First-principles data

crystal & symmetry & system & method & remark & result \\
\hline
Rb$_{2}$MnHgCl$_{6}$ & R-3 & - & GGA-PBEsol & not the ground state & calculated E$_{LUMO}$ − E$_{HOMO}$ 0.000 eV \\
Ag2AuGaF6 & C2/m & neutral O interstitial, 30-atom cell & r²SCAN & - & maximum host-atom displacement 0.395 Å \\
NbRuCoAg & Pmmm & point defect Pt$_\text{Ru}$, x_Pt = 25% & GGA-PBEsol & - & electronic DOS in a window of about ±0.4 eV centered on the Fermi energy 0.700 states/eV per atom; M$_{tot}$ per cell 1.12 Bohr magnetons; largest single-site spin moment (m$_{max}$) 0.344 Bohr magnetons \\
Zr$_{3}$As$_{2}$ & Pnma & (100) facet, film thickness 10.5 Å & r²SCAN & - & mean nearest-neighbour (NN) spacing 2.703 Å; film thickness t from the outermost nuclear positions 9.385 Å; minimum interatomic distance 2.655 Å \\
GaAlNAs & P222$_{1}$ & (110) facet, film thickness 10.7 Å & HSE & - & CBM depth below vacuum 4.45 eV \\
AgInZrTe3 & P21/m & (010) surface, 4.1 Å film & r²SCAN & - & CBM depth below vacuum 4.28 eV \\
Na2PbI4 & Cmmm & Sb substituting for Pb, 1 in 4 & r²SCAN & - & a 9.175 Å; cell parameter along the c axis 4.595 Å; ⟨d⟩ from the doped site to its 6 NNs 3.233 Å; relative change in volume per atom -0.359 % \\
HoIn$_{3}$ & Pm-3m & point defect Ca$_\text{Ho}$, 1 out of 8 & GGA-PBEsol & - & a 4.566 Å; ⟨d⟩ from the doped site to its 12 NNs 3.239 Å; relative change in volume per atom 0.383 % \\